NaScP2S6 (Fdd2); r2SCAN, without spin-orbit coupling, over all directions; electron effective mass m* 3.21 m_0